{"formula": "orthorhombic Al4NAs3", "sg": "No. 38", "xc": "r2SCAN", "maximum first-shell Al–neighbour separation r_max [angstrom]": 2.356}
{"formula": "triclinic Cu2InAlS2Se2", "sg": "No. 1", "case": "3 GPa", "xc": "HSE06", "maximum first-shell Al–neighbour separation r_max [angstrom]": 2.377, "volume strain εV [%]": -3.795}
{"formula": "orthorhombic TiAg6Al5", "sg": "No. 65", "case": "+1% (001) biaxial strain", "xc": "r2SCAN", "maximum first-shell Al–neighbour separation r_max [angstrom]": 2.988, "strain along the (001) plane normal [%]": -1.543}
{"formula": "triclinic C6H8Al2O4", "sg": "No. 2", "xc": "rVV10", "maximum first-shell Al–neighbour separation r_max [angstrom]": 1.950}
{"formula": "monoclinic TaAlSi", "sg": "No. 11", "case": "+0.75% (010) biaxial strain", "xc": "r2SCAN", "maximum first-shell Al–neighbour separation r_max [angstrom]": 3.181, "strain along the (010) plane normal [%]": -0.629}
{"formula": "orthorhombic Fe14AlSn", "sg": "No. 65", "xc": "PBEsol", "maximum first-shell Al–neighbour separation r_max [angstrom]": 2.908}
{"formula": "monoclinic Pd2AlSn", "sg": "No. 14", "case": "-2.4% axial strain in the [001] direction", "xc": "r2SCAN", "maximum first-shell Al–neighbour separation r_max [angstrom]": 3.042, "strain averaged over the two transverse directions [%]": 0.983}
{"formula": "TaNb2Ni2Al7", "sg": "Cm", "case": "-1.5% uniaxial strain along [010]", "xc": "r2SCAN", "maximum first-shell Al–neighbour separation r_max [angstrom]": 3.018, "strain averaged over the two transverse directions [%]": 0.333}
{"formula": "Ru2CuAl6", "sg": "C2/m", "case": "-1.2% uniaxial strain along [100]", "xc": "r2SCAN", "maximum first-shell Al–neighbour separation r_max [angstrom]": 3.187, "strain averaged over the two transverse directions [%]": 0.391}
{"formula": "monoclinic Ba3Sr3Ir3Al2Ga", "sg": "No. 8", "case": "+0.8% axial strain in the [010] direction", "xc": "r2SCAN", "maximum first-shell Al–neighbour separation r_max [angstrom]": 2.495, "strain averaged over the two transverse directions [%]": -0.268}
{"formula": "triclinic CuAgAl2Te4", "sg": "No. 1", "xc": "HSE06", "maximum first-shell Al–neighbour separation r_max [angstrom]": 2.825}
{"formula": "In3AlSbP2As", "sg": "Ima2", "case": "+1% biaxial strain in the (001) plane", "xc": "HSE06", "maximum first-shell Al–neighbour separation r_max [angstrom]": 2.640, "strain along the (001) plane normal [%]": -1.044}